Calculated properties

adsorbate-free β-Si$_{3}$N$_{4}$(0001), surface Si atom (bonded to 3 N, and to O of the adsorbate; 0.3 Å below the adsorbate-free surface's top heavy atom) beside intact adsorbed H2O2, adsorption density 0.67 nm⁻² by r2SCAN+rVV10 (remark: the surface is metastable, as it has a lower form; at best metastable, as a reacted form is lower) => shortest bond length Si-N 1.62 Å, longest bond length Si-N 1.77 Å, bond length Si-O (to the adsorbate) 1.81 Å